Simulation summary

Calculations on a Zn atom (bonded to 4 O; 3.48 Å from the defect) at interstitial H (charge -1; as a hydroxyl; nearest metals Zn at 2.2 Å, In at 2.4 Å, Zn at 2.4 Å, Zn at 2.7 Å and Zn at 3.0 Å) in amorphous multicomponent oxide with In, Ga and Zn cations in a mole ratio of 1:1:2 with HSE06 on r2SCAN geometries (remark: such values missed their lab check; a learned potential made the glass; it may ionize in a larger cell; metals trap two of the electrons, and in HSE06 such forms are almost never as stable as charge +1) yield a quadrupole coupling C_Q of ⁶⁷Zn of -24.9 MHz. With r²SCAN, we obtain for a Zn atom (bonded to 5 O; to 4 O without the defect; 2.65 Å from the defect) at interstitial H (charge -1; as a hydroxyl; nearest metals In at 2.3 Å, In at 2.5 Å, Zn at 2.5 Å, Zn at 2.6 Å and Zn at 2.7 Å) in amorphous multicomponent oxide with In, Ga and Zn cations in a mole ratio of 2:1:3 (remark: such values missed their lab check; a learned potential made the glass; metals trap two of the electrons, and in HSE06 such forms are almost never as stable as charge +1) a quadrupole coupling C_Q of ⁶⁷Zn of 14.7 MHz and a field-gradient asymmetry η of 0.64.